Crystal & System & Theory & Remark & Energy of removal at the most favourable site found, using surface ligands where any are needed [eV] \\
\hline
hydroxyl-covered β-Ga$_2$O$_3$(010) (terminal OH: 5.8/nm², bridging OH: 5.8/nm²) after an uptake of 5.8 HF/nm² & removal of one surface atom as H2O(g), lateral cell area of 1.37 nm² & rev-vdW-DF2//r2SCAN+rVV10 & not checked against measurements; an upper bound; the starting surface has a lower form & 0.89 \\
initially bare amorphous InGaZnO4, after replacing 3.4 O per nm² by 2 F each & removal of one surface atom as GaF3(g), 1.16 nm² cell & rev-vdW-DF2//r2SCAN+rVV10 & not checked against measurements; a rebuilt layer, which a real surface needn't reach; an upper bound; one patch of a glass that a learned potential made & 5.33 \\